Calculated properties

According to LC-ωPBE-D3(BJ)/SMD//B3LYP-D4, the aqueous reaction with reactants HCl and AlCl2(AsH2)(H2O) and products AsH3 and AlCl3(H2O) (1 M undissociated species in pure water, implicit solvent only) (remark: checked against only a few measurements) has a free energy of reaction ΔG_r (T = 25 °C) of -102.1 kJ/mol.
According to r²SCAN-D4/SMD//B3LYP-D4, the aqueous reaction with reactants HOCl and SiH(GeH3)3 and products HCl and Si(OH)(GeH3)3 (1 M undissociated species in pure water, implicit solvent only) (remark: checked against only a few measurements) has a free energy of reaction ΔG_r (T = 25 °C) of -311.4 kJ/mol.
At the LC-ωPBE-D3(BJ)/SMD//B3LYP-D4 level, the aqueous reaction H3PO4 + Al(OH)2(NHAlF2(H2O))(H2O) → P(O)(OH)2(OAlF2(H2O)) + Al(OH)2(NH2)(H2O) (undissociated molecules at 1 mol/L in pure water, no explicit solvent) (remark: checked against only a few measurements) shows a free energy of reaction ΔG_r (T = 25 °C) of -60.8 kJ/mol.
According to ωB97M-V/C-PCM//B3LYP-D4, the reaction SiF3(N(CH3)2) + H2O → CH3(NHCH3) + SiF3(OH) in aqueous solution (1 M undissociated species in pure water, implicit solvent only) (remark: checked against only a few measurements) has a free energy of reaction ΔG_r (T = 25 °C) of -43.1 kJ/mol.